DFT results

With EV93, we obtain for Na incorporated on the Ca sublattice in CaYNi₂As₂ [P-3m1] (substitution level 1/4) a density of states within about 0.4 eV of the Fermi level of 0.581 states/eV per atom. Experimentally, Zn5In2S8 (hexagonal) has a band gap of 2.84 eV. With hybrid DFT (HSE06), we obtain for Zn₅In₂S₈ [I-4m2] a theoretical widest gap near the Fermi level of 2.600 eV and a theoretical gap between filled and empty levels of 2.600 eV. With HSE12, we obtain for VMoTaO₆ [P-42₁m] (remark: doubtful) a theoretical band gap of 0.5 eV. With vdW-DF2, we obtain for a (110)-oriented Ta₅Mo₄Ni surface [P4/mmm] (9.0 Å thick film) a work function of 4.3 eV. With DFT-PBEsol, we obtain for Ti₅Ru₆As [Immm] a bulk modulus of 239 GPa. Calculations on neutral Cu on the Mg site (6-fold site) in Mg₂Co₃CuO₈ [R3m] (cell size N_atoms = 28) with DFT-PBEsol yield a theoretical gap between filled and empty levels of 0.016 eV. Calculations on Fe4CoPd2Ni [I4/mmm] with DFT (r2SCAN) yield a net magnetic moment of 1.8 μB/atom. With DFT-PBEsol, we obtain for filled skutterudite LaRu₄As₁₂ a density of states within about 0.4 eV of the Fermi level of 0.414 states/eV per atom. With PET-OMat-S (machine-learned potential), we obtain for Ti₅WGe₂Si₂ [Cmmm] (remark: without LO-TO splitting) a highest zone-center phonon frequency of 355 cm-1. Calculations on the (11-20) surface of MgCd2STe2 [P3m1] (6.6 Å film) with r²SCAN+D4 yield a surface energy of 0.4 J/m2. Calculations on a neutral Sb-on-Cu antisite in Cu4InSb [F-43m] (24-atom cell) with DFT (LDA) yield a theoretical gap between filled and empty levels of 0.000 eV. With DFT-PBEsol, we obtain for TaAs [Pnma] a density of states within about 0.4 eV of the Fermi level of 0.377 states/eV per atom. Calculations on BaIn6Ga2 [P4/mmm] with DFT (r2SCAN) yield a formation energy of -0.2 eV/atom. Calculations on CsSrTeF [P4/nmm] with vdW-DF3-opt2 yield a bulk modulus of 28 GPa. With hybrid DFT (HSE06), we obtain for a (110)-cut slab of LaY₄Au₅ (~10 Å thick, outermost Au replaced by Ag) a work function of 3.2 eV. With DFT-PBEsol, we obtain for Au incorporated on the Pd sublattice in Ba₄PdCuZn₂ [P-6m2] (substitution level 1/4) a density of states within about 0.4 eV of the Fermi level of 0.830 states/eV per atom. Calculations on a neutral vacant Cs site (8-fold site) in Cs₃OsO₄ [I4/mmm] (cell size N_atoms = 32) with DFT (r2SCAN) (remark: doubtful: the cell's symmetry or starting geometry may have kept it from a lower structure) yield a density of states within about 0.4 eV of the Fermi level of 0.282 states/eV per atom. With DFT (r2SCAN), we obtain for a neutral vacant Pt site (site 2 of 5) in Y₃TaPt₁₂ [P4/mmm] (vs. pure elements, 32 atoms/cell) a formation energy of 2.0 eV. With DFT (r2SCAN), we obtain for In₄AlP₄As [I-4m2] a formation energy of -0.4 eV/atom. With BEEF-vdW, we obtain for SrPtO₃ [Cmcm] a mean electron effective mass of 1.36 m_e. With DFT-PBEsol, we obtain for Ba substituting for Sr in SrMg11Pt [C2/m] (1 in 4) a density of states within about 0.4 eV of the Fermi level of 0.501 states/eV per atom. Calculations on a (010)-oriented TiIn₂ surface [Cmmm] (13.1 Å thick film) with DFT (r2SCAN) yield a density of states within about 0.2 eV of the Fermi level of 0.461 states/eV per atom. As measured, CeO2 (Fm-3m) has an electron affinity of 4 eV (from conduction band minimum versus vacuum). With r²SCAN+D4, we obtain for a (111)-oriented surface of ceria (CeO₂) [Fm-3m] (9.3 Å thick film) an electron affinity of 4.4 eV. With hybrid DFT (HSE06), we obtain for Rb₂Ag₂ZrSe₂Te₂ [C2] a lattice constant a of 6.450 Å, a lattice constant b of 14.56 Å and a lattice constant c of 6.437 Å.